First-principles data

With r²SCAN, we obtain for the (11-2) surface of BiGaO3 (Cm) a surface energy of 0.86 J/m2.
With r²SCAN, we obtain for CoCrThYSi4 (111) (Pmmn) a surface energy of 1.58 J/m2.
With r²SCAN, we obtain for CuFe3Ti4 (321) (Im-3m) a surface energy of 2.31 J/m2.
With r2SCAN+rVV10, we obtain for the (30-1) surface of Be2Sn2As3P (C2) a surface energy of 1.05 J/m2.
With r²SCAN, we obtain for Ti2GeN (10-12) (P6_3/mmc) a surface energy of 1.84 J/m2.
With r²SCAN, we obtain for MoBeN2 (01-15) (R3m) (remark: may be polar) a surface energy of 2.76 J/m2.
With r2SCAN+rVV10, we obtain for Zr4Rb5F21 (010) (P2_1) a surface energy of 0.38 J/m2.
Calculations on Sb2B9N9 (0001) (P321) with r2SCAN+rVV10 yield a surface energy of 0.13 J/m2.
Calculations on Al2BeGeN4 (010) (Pc) with r²SCAN yield a surface energy of 1.80 J/m2.
With r2SCAN+U, we obtain for the (10-1) surface of Cu2NiCl6 (C2/m) a surface energy of 0.05 J/m2.
With r2SCAN+rVV10, we obtain for the (111) surface of Zn11P6S2 (I-43m) (remark: may be polar) a surface energy of 0.81 J/m2.
Calculations on VTi2 (01-12) (P-3m1) with r2SCAN+D4 yield a surface energy of 2.20 J/m2.
With r2SCAN+rVV10, we obtain for Sn3Bi2Te3 (100) (Pm-3m) a surface energy of 0.39 J/m2.
With r2SCAN+rVV10, we obtain for KRb2I2 (001) (P4/nmm) a surface energy of 0.10 J/m2.
With r²SCAN, we obtain for AlFe2Pa (210) (Fm-3m) (remark: perhaps lowered by a distortion) a surface energy of 1.54 J/m2.
With r²SCAN, we obtain for AlCaSrAsO6 (11-2) (Cm) (remark: may be polar) a surface energy of 1.27 J/m2.
Calculations on VHfF6 (01-12) (R-3) with r²SCAN yield a surface energy of 0.49 J/m2.
Calculations on PbMgNa2 (001) (P4/nmm) with r²SCAN (remark: perhaps lowered by a distortion) yield a surface energy of 0.39 J/m2.
Calculations on Zn2Se2O7 (1-10) (P1) with r²SCAN yield a surface energy of 0.48 J/m2.
With r²SCAN, we obtain for CuPt2Fe (102) (P4/mmm) a surface energy of 1.78 J/m2.
With r²SCAN, we obtain for Fe2Mn (331) (Fd-3m) a surface energy of 2.09 J/m2.
With r²SCAN, we obtain for TeO2F2 (110) (I4_1md) a surface energy of 0.90 J/m2.
Calculations on Cd3SeS2 (110) (Cmc2_1) with r2SCAN+rVV10 yield a surface energy of 0.49 J/m2.
With r²SCAN, we obtain for the (111) surface of Heusler TiMnCo2 (Fm-3m) a surface energy of 2.71 J/m2.
Calculations on the (100) surface of Cu4Ti3O8 (P2/m) with r²SCAN (remark: perhaps lowered by a distortion) yield a surface energy of 0.57 J/m2.
With r²SCAN, we obtain for Heusler SnPt2Sc (211) a surface energy of 1.13 J/m2.
Calculations on FeCuCa2O3S (101) (P4/nmm) with r²SCAN yield a surface energy of 0.91 J/m2.
With r2SCAN+rVV10, we obtain for Au2SrBaAs2 (201) (Pnnm) a surface energy of 0.81 J/m2.
Calculations on PtMgTe (111) (F-43m) with r2SCAN+rVV10 yield a surface energy of 0.96 J/m2.
Calculations on AgSbTe (0001) (P-3m1) with r2SCAN+rVV10 yield a surface energy of 0.22 J/m2.
With r²SCAN, we obtain for Rb3LiB4F16 (210) (Pm) a surface energy of 0.13 J/m2.
With r²SCAN, we obtain for Ru2B3 (10-11) (P6_3/mmc) a surface energy of 2.93 J/m2.